First-principles data

r²SCAN+rVV10 run on Nb₂Ta₂Ba₅O₁₅ (P3m1) (remark: doubtful: it includes the strain energy of another functional's geometry) finished: energy of mixing from Ba5Ta4O15 and Ba5Nb4O15 in the P-3m1 structure = -0.095 meV/atom